Task: estimate the PBEsol result for monoclinic GaLa2O6Sc in P21/c, #14.
Answer: mean Ga-site bond distance (CN = 6) 1.997 Å